## SiH2Cl2* → SiH2Cl* + Cl* on Ni/Si-terminated NiSi(111) with 1.9 (EtCp) per nm² already adsorbed, cell cross-section 1.54 nm^2
optB88-vdW//rev-vdW-DF2 results
remark: the same calculation in rev-vdW-DF2 missed its lab check on clean surfaces' barriers; only an estimate, as no saddle converged
ETS − E(separately adsorbed products): 1.63 eV

## the reaction SiH3CH3* → SiH2CH3* + H* on Ru/Si-terminated CsCl-type RuSi(110) precovered with 2.1 tmm per nm², 0.97 nm² cell, tmm: trimethylenemethane
r2SCAN+rVV10//rev-vdW-DF2 results
remark: the same calculation in rev-vdW-DF2 missed its lab check on clean surfaces' barriers
ETS − E(separately adsorbed products): 0.69 eV
transition-state energy referenced to the vapor-phase reactant: -1.18 eV
transition-state energy relative to that on the clean surface, both referenced to the gas phase: 0.23 eV